Calculated properties

VO (space group R-3m); LDA+SOC; lowest optical phonon at the zone centre (negative if imaginary) 279.5 cm⁻¹